DFT results

Task: estimate the r2SCAN+rVV10//rev-vdW-DF2 result for O₂* splitting into 2 O* on Ir(211) precovered with 1.6 MeCp per nm² (1.82 nm² cell) (remark: the same calculation in rev-vdW-DF2 missed its lab check on clean surfaces' barriers; no saddle was found on the path; the clean surface's value is doubtful; the clean surface's cell may differ in width).
Answer: energy of the proposed path's top less that on the clean surface, both relative to the gas -0.13 eV

Q: What does r2SCAN+rVV10//rev-vdW-DF2 give for the reaction AlH3(N(CH3)3)* → AlH3* + N(CH3)3* on Al/Ni-terminated NiAl(110) precovered with 3.2 PF3 per nm² (0.94 nm² cell) (remark: the same calculation in rev-vdW-DF2 missed its lab check on clean surfaces' barriers; no saddle was found on the path; the clean surface's value is doubtful)?
A: The energy of the proposed path's top less that on the clean surface, both relative to the gas is 0.07 eV.

Q: What does optB88-vdW//rev-vdW-DF2 give for the reaction Ru(dmbd)(CO)3* → Ru(CO)3* + dmbd* on Al-terminated RuAl(100) precovered with 22.3 Ru per nm² (1.61 nm² cell, dmbd: 2,3-dimethylbutadiene) (remark: the same calculation in rev-vdW-DF2 missed its lab check on clean surfaces' barriers; the surface itself rearranges; the layer rearranges into a higher form than its reference, and a lower one may exist; the search may have missed a lower arrangement of the layer; no saddle was found on the path; it binds differently on the clean surface; the clean surface's value is doubtful)?
A: The energy of the proposed path's top less that on the clean surface, both relative to the gas is -3.97 eV.

Q: What does optB88-vdW//rev-vdW-DF2 give for the elementary step AlCl₃* → AlCl₂* + Cl* on Al₃Ta(110) (Al termination) with CH₃ pre-adsorbed at 8.6 per nm² (1.4 nm² cell) (remark: the same calculation in rev-vdW-DF2 missed its lab check on clean surfaces' barriers; the layer has a lower arrangement that the search missed; no saddle was found on the path; it binds differently on the clean surface)?
A: The energy of the proposed path's top less that on the clean surface, both relative to the gas is 2.91 eV.